With HLE17, we obtain for Cd₂CrAl₃O₈ in R3̄m a net magnetization of 0.21 μB/atom.
Calculations on Pb₃HgTe₄ in P4/mmm with LDA yield an enthalpy of formation of -0.26 eV atom⁻¹.
Calculations on ordered Sn₀.₂Si₀.₈C in Cm with HSE06@PBE yield a calculated energy gap of 1.86 eV.
With HSE, we obtain for SrB₂PbO₆ in R3̄ (-1.5% biaxial strain in the (0001) plane) a calculated energy gap of 3.80 eV.
Calculations on Ti₂Si₂MoC₅ in P3m1 (P3m1 order with 25% unlike pairs) with PET-MAD-S 1.6 (machine-learned potential) yield a cell volume per atom of 12.0 Å^3/atom.
With LDA, we obtain for CrCu₃Te₄ in P4̄3m a D(E) averaged from about 0.2 eV below to about 0.2 eV above E_F of 0.427 states/eV per atom, a spin polarization near E_F of 97.81 % and a maximum site-projected spin moment of 1.349 Bohr magnetons.
With MACE-MPA-0 (machine-learned potential), we obtain for Zr₄MoN₅ in R3̄m a lowest q = 0 optical phonon frequency ν_opt (minus sign if imaginary) of 39.84 cm^-1.
With GGA-PBEsol, we obtain for chalcopyrite CdSiAs₂ in I4̄2d (-1.5% biaxial strain in the (100) plane) a hole eff. mass (directional harmonic avg.) of 0.112 m0, a strain energy per atom of 3.361 meV/atom and an avg. in-plane stress (+ = tension) of -1.459 GPa.
With HSE, we obtain for BaCuMnTe₃ in P2₁/m a calculated energy gap of 0.00 eV.
Calculations on FeBr3 in R-3 with rVV10 yield a calculated energy gap of 0.41 eV.
With HSE06+D3, we obtain for C₇H₆Cl₄N₂O₂ in Cc (at 8 GPa) (remark: doubtful: two programs disagree under rVV10) a hole eff. mass (directional harmonic avg.) of 4.415 m0.
Calculations on CrFe₂Ru in I4/mmm with WC (remark: doubtful) yield a D(E) averaged from about 0.2 eV below to about 0.2 eV above E_F of 1.071 states/eV per atom, an average Fermi velocity of 3.476 10⁵ m/s, a spin polarization near E_F of -41.25 % and a maximum site-projected spin moment of 1.074 Bohr magnetons.